Computed values

Ba$_3$Sr$_3$S$_2$Se$_4$ (space group Cm, monoclinic) by HSE -> alloy formation enthalpy from the P-3m1 parent compounds Ba$_3$SSe$_2$ and Sr$_3$SSe$_2$ 20.19 meV atom⁻¹